Calculated properties

With Boltzmann equation in PET-MAD, on a structure that the potential relaxed and DFT didn't, we obtain for CdO (space group P6₃/mmc) (temperature: 300) a share of the lattice thermal conductivity that is tunnelling between modes at 300 K by the Boltzmann equation in a learned potential of 0.66 %, a share of the heat-carrying phonons' scattering that is by four-phonon collisions at 300 K by the Boltzmann equation in a learned potential of 11.0 %, a free path beyond which half of the heat is carried at 300 K by the Boltzmann equation in a learned potential of 62.6 nm, a lattice thermal conductivity along a at 300 K by the Boltzmann equation in a learned potential of 13.64 W/(m K), a lattice thermal conductivity along b at 300 K by the Boltzmann equation in a learned potential of 13.64 W/(m K) and a lattice thermal conductivity along c at 300 K by the Boltzmann equation in a learned potential of 24.80 W/(m K).

With r²SCAN, we obtain for TaTiYO₆(011̄2) surface (space group P3̄) a surface energy of 0.90 J/m².

Calculations on Lu2SeS2 (space group Immm) (temperature: 300, mass of: Se, mass: 127.6) with Boltzmann equation in r2SCAN+rVV10, with Se's mass set to 127.6 yield a mean lattice thermal conductivity at 300 K by the Boltzmann equation in r2SCAN, with one element's mass changed of 7.31 W/(m K), a lattice thermal conductivity in its best direction at 300 K by the Boltzmann equation in r2SCAN, with one element's mass changed of 9.50 W/(m K), a lattice thermal conductivity in its worst direction at 300 K by the Boltzmann equation in r2SCAN, with one element's mass changed of 4.73 W/(m K), a ratio of the best direction's lattice thermal conductivity to the worst's at 300 K by the Boltzmann equation in r2SCAN, with one element's mass changed of 2.01, a mean lattice thermal conductivity with one isotope of each element at 300 K by the Boltzmann equation in r2SCAN, with one element's mass changed of 7.41 W/(m K) and a mean width of the phonons, as a share of their frequency, at 300 K by the Boltzmann equation in r2SCAN, with one element's mass changed of 1.46 %.

With r²SCAN, we obtain for Co₄W₂Ti₂CaNaGeAs₅ (space group Pm) a lattice thermal conductivity along a at 300 K by the Boltzmann equation in r2SCAN of 10.14 W/(m K), a lattice thermal conductivity along b at 300 K by the Boltzmann equation in r2SCAN of 11.04 W/(m K), a lattice thermal conductivity along c at 300 K by the Boltzmann equation in r2SCAN of 2.33 W/(m K), a free path beyond which half of the heat is carried at 300 K by the Boltzmann equation in r2SCAN of 38.9 nm, a mean lattice thermal conductivity with one isotope of each element at 300 K by the Boltzmann equation in r2SCAN of 7.90 W/(m K) and a share of the heat-carrying phonons' scattering that is by four-phonon collisions at 300 K by the Boltzmann equation in r2SCAN of 3.7 %.

Calculations on TiZr₃N₄ (space group P3̄m1) with r2SCAN with the coupling to phonons yield a Sommerfeld coefficient γ in r2SCAN, with any correction for spin-orbit coupling of 4.18 mJ/(mol K²).

Calculations on Pd₂Rh₂SrBa₄Ge₄H₅F (space group Imm2) with r²SCAN yield a bulk modulus of 51 GPa.

Calculations on Sb₂Te₃ (space group Pnma) (temperature: 600, carriers: electrons, doping: 19) with strained cells' stresses (r2SCAN+rVV10) yield a longitudinal modulus, as AMSET was given it of 40 GPa.

Calculations on Al₄GaCuW₂ (space group P222₁) with r²SCAN yield a bulk modulus of 168 GPa.

Calculations on Ti₂MnO₆ (space group Pnnm) with HSE yield a theoretical least direct gap of 2.63 eV.

With r2SCAN+rVV10, we obtain for BeF₂ (space group P4₂/nmc) (temperature: 300) a lattice thermal conductivity in r2SCAN with dispersion forces at 300 K in the best direction of 33.1 W/(m K), a mean lattice thermal conductivity with one isotope of each element at 300 K by the Boltzmann equation in r2SCAN of 22.30 W/(m K), a share of the heat-carrying phonons' scattering that is by four-phonon collisions at 300 K by the Boltzmann equation in r2SCAN of 13.0 %, a free path beyond which half of the heat is carried at 300 K by the Boltzmann equation in r2SCAN of 11.6 nm, a lattice thermal conductivity along a at 300 K by the Boltzmann equation in r2SCAN of 33.12 W/(m K) and a lattice thermal conductivity along b at 300 K by the Boltzmann equation in r2SCAN of 33.12 W/(m K).

With r2SCAN with spin-orbit coupling, we obtain for Ruddlesden-Popper Hf₂Sr₃O₇ (space group Cmc2₁) a Rashba coefficient of the conduction edge in r2SCAN of 0.37 eV Å, a share of the conduction edge's spins on one axis in r2SCAN of 100 %, an overall share of the conduction edge's spins on one axis in r2SCAN of 99 % and a valley splitting of the valence edge in r2SCAN of 0.000 meV.

Calculations on Hf₆Sr₂BaN₉ (space group P3̄1m) with r²SCAN yield a width of the clear window above the lowest plasmon of 0.00 eV, a width of the hyperbolic range of photon energy of 0.00 eV, a chroma C* of 29, a lightness L* of 35, a redness a* of 19 and a yellowness b* of -22.

Calculations on BaGaO3 (space group Cmcm) with r²SCAN yield a volume of 13.8 Å³ per atom.

Calculations on Ti₂ScN₃ (space group P3̄m1) with the RPA on formation and cohesion (on r2SCAN's orbitals) (remark: from hcp Ti) yield a formation energy by the RPA of -1.87 eV per atom.

Calculations on SiSe₂ (space group I4̄2d) with HSE06 with spin-orbit coupling yield an excess of the least direct gap over the band gap by HSE06 with spin-orbit coupling of 0.14 eV and a narrowing of HSE06's band gap by spin-orbit coupling of 0.07 eV.

With Boltzmann equation in the hybrid HSE06, with Mg's mass set to 58.7, we obtain for MgNiO2 (space group P4/mmm) (temperature: 300, grain: 20, mass of: Mg, mass: 58.7) a mean width of the phonons, as a share of their frequency, at 300 K by the Boltzmann equation in HSE06, with one element's mass changed of 1.64 %, a share of the lattice thermal conductivity that is tunnelling between modes at 300 K by the Boltzmann equation in HSE06, with one element's mass changed of 0.68 %, a share of the heat-carrying phonons' scattering that is by four-phonon collisions at 300 K by the Boltzmann equation in HSE06, with one element's mass changed of 7.2 % and a free path beyond which half of the heat is carried at 300 K by the Boltzmann equation in HSE06, with one element's mass changed of 228.7 nm.